Calculated properties

Task: estimate the r²SCAN+rVV10 result for the reaction GeH4(g) → GeH3* + H* (dissociative adsorption) at two bonded surface atoms (bare Ge and bare Ge) on H-covered Ge(110) surface, apart from the reacting sites (1.36 nm² cell).
Answer: Ge-Ge distance at the transition state (a bond that the reaction forms) 2.96 Å, H-Ge distance at the transition state (a bond that the reaction forms) 1.64 Å, Ge-H distance at the transition state (a bond that the reaction breaks) 1.92 Å and lower bound on the transition state's imaginary frequency 373 cm-1

Q: What does r²SCAN+rVV10 give for the reaction GeCl2(g) + Cl* → GeCl3* (insertion in a surface bond) at a surface Ge atom next to Ge on Si(001) surface with a 2×1 surface unit cell and Cl termination (2.36 nm² cell)?
A: The Ge-Ge distance at the transition state (a bond that the reaction forms) is 2.69 Å, the Ge-Cl distance at the transition state (a bond that the reaction forms) is 2.45 Å, the Ge-Cl distance at the transition state (a bond that the reaction breaks) is 2.54 Å and the lower bound on the transition state's imaginary frequency is 105 cm-1.